Calculated properties

crystal, case, method, remark, "energy of the transition state less that on the clean surface, both relative to the gas [eV]"
reaction N2H4* → 2 NH2* on Ru(0001) precovered with 1.9 (MeCp) per nm², supercell area of 1.59 nm², RPBE//rev-vdW-DF2, the clean surface's cell may differ in width, 0.58
the reaction CH3CH(CH3)OH* → CH3CH(CH2)OH* + H* on Mo(110) precovered with 5.3 Br per nm², 1.12 nm² cell, optB88-vdW//rev-vdW-DF2, the same calculation in rev-vdW-DF2 missed its lab check on clean surfaces' barriers, 0.44